According to r²SCAN, BeZn2STeSe (C2) has an a-axis lattice constant of 5.543 Å, a lattice constant b of 16.79 Å, a c of 5.552 Å, a calculated density of 4.865 g/cm³, an average nearest-neighbor distance ⟨d_NN⟩ of 2.352 Å and a lattice angle β of the conventional cell of 90.42 deg.